HSE06 run on BeP2 (P41212) finished: cell length a = 4.781 Å, c lattice constant = 17.09 Å, ρ = 2.412 g cm⁻³, mean nearest-neighbour distance = 2.152 Å, smallest interatomic separation = 2.152 Å; vs experimental value: BeP2 (phase not stated): density 2.49 g/cm³
r2SCAN run on orthorhombic TiMo5PtAl (Pmm2, #25), neutral Pt_Ti center, 32-atom supercell, elemental reference states finished: formation enthalpy = 0.28 eV
PBEsol run on K2NaNbSe4 (I-42m) finished: hole conductivity effective mass (directional harmonic mean) = 0.790 m_e, G_VRH = 4.00 GPa, Young's modulus E in the Hill approximation = 11.18 GPa, C11 = 39.66 GPa, C12 = 7.59 GPa
r2SCAN run on monoclinic HfW3Mo4N8 (Pm, #6), C_N center (site 5 of 8), doped with 6.25% carbon finished: cell length a = 5.049 Å, unit-cell edge length b = 2.883 Å, c lattice constant = 11.37 Å, mean distance between the dopant and its 6 nearest neighbours = 2.181 Å, atomic volume change ΔΩ/Ω0 = 0.465 %
OFR2 run on In4Ga3As7 (Cm), Al substituting for In (site 3 of 4), 1 in 12 (remark: doubtful: it includes the strain energy of another functional's geometry) finished: substitution energy = -0.48 eV
r2SCAN run on tetragonal PdAu2In (P4/mmm, #123) finished: density of electronic states g(E) within roughly 0.4 eV on either side of the Fermi level = 0.381 states/eV per atom
r2SCAN run on hexagonal CaScB4 (P6/mmm, #191) finished: density of electronic states g(E) within roughly 0.4 eV on either side of the Fermi level = 0.217 states/eV per atom
r2SCAN run on monoclinic InGa3N2As2 (Pm, #6), neutral In_As center (next to 3 Ga and 1 In), 32-atom supercell, elemental reference states finished: formation enthalpy = 2.37 eV
vdW-DF2 run on rhombohedral LiUO3 (R3c, #161), Na_Li center, 1 in every 8 substituted finished: theoretical max. energy gap near EF = 2.028 eV, theoretical energy separation between the highest filled and lowest empty states = 0.820 eV
r²SCAN+SOC run on monoclinic Y6N5F (C2/m, #12), (010) surface, film 15.5 angstroms in thickness finished: surface energy per unit area = 2.57 J m⁻²
rev-vdW-DF2 run on monoclinic CaB2F8 (C2/m, #12) finished: theoretical VBM–CBM gap = 7.82 eV
RS-DDH run on tetragonal Y2MnAsO8 (I-4m2, #119), neutral Vac_O center (next to 1 As), 36-atom host supercell finished: theoretical max. energy gap near EF = 3.315 eV, theoretical energy separation between the highest filled and lowest empty states = 3.315 eV, M_tot per cell = 6 Bohr magnetons, largest atomic spin magnetic moment = 1.610 Bohr magnetons
vdW-DF2 run on monoclinic Ti2TaMo6 (C2/m, #12), (100) surface, film 7.7 angstroms in thickness (remark: doubtful: it includes the strain energy of another functional's geometry) finished: surface energy per unit area = 2.33 J m⁻²
LDA run on Fe6CoPt (P4/mmm) finished: magnetic moment per atom = 2.28 μ_B/atom
Stillinger-Weber (force field) run on monoclinic Cd4Zn6Se3STe6 (Cm, #8) finished: cell volume per atom = 27.7 Å3/atom
r²SCAN+SOC run on tetragonal Y5BSe4 (I4/m, #87), Sc_Y center (next to 2 B and 4 Se), 1 in every 15 substituted finished: density of electronic states g(E) within roughly 0.4 eV on either side of the Fermi level = 0.330 states/eV per atom
LDA run on Si7C (I-42m), (100) surface, 10.3 Å film (remark: doubtful: the gap is so narrow that the bands may be crossed or inverted) finished: theoretical direct band gap = 0.130 eV
HSE06 run on Pt5Ge (C2/m), (110) surface, 13.4 Å film (remark: doubtful: it includes the strain energy of another functional's geometry) finished: surface energy per unit area = 1.58 J m⁻²
HSE06 run on orthorhombic CaZnIn4 (Cmcm, #63) (remark: doubtful) finished: density of electronic states g(E) within roughly 0.4 eV on either side of the Fermi level = 0.321 states/eV per atom
r2SCAN run on orthorhombic SiS2, Bi_Si center, 1 in every 16 substituted finished: M_tot per cell = 1 Bohr magnetons, largest atomic spin magnetic moment = 0.273 Bohr magnetons
r2SCAN run on monoclinic Bi2AsS2 (C2/m, #12), (010) surface, film 8.1 angstroms in thickness finished: ionization energy = 5.16 eV
vdW-DF2 run on FePt4Pd (P4/mmm), (110) surface, 5.8 Å film finished: magnetic moment per atom = 0.64 μ_B/atom
r2SCAN run on monoclinic CaNi4Ga8 (C2/m, #12), Zn_Ni center, 1 in every 8 substituted finished: density of electronic states g(E) within roughly 0.4 eV on either side of the Fermi level = 0.321 states/eV per atom
PET-OMAD-S (machine-learned potential) run on triclinic Y3CuAl3 (P-1, #2), Si_Al center (next to 2 Al), 1 in every 12 substituted finished: substitution energy = -1.22 eV